## C3 Nb2 Ti1(110) surface (space group I4/mmm)
r2SCAN results
work function: 3.64 eV

## C54 TiSi2(001) surface (space group Fddd)
r2SCAN results
work function: 3.61 eV
measured: TiSi2 (Fddd): work function 4.1 eV

## Cu3 K2 Se3(132) surface (space group Cmcm)
r²SCAN+rVV10 results
work function: 3.77 eV

## Fe1 Ni2(511) surface (space group Cmmm)
r2SCAN results
work function: 4.64 eV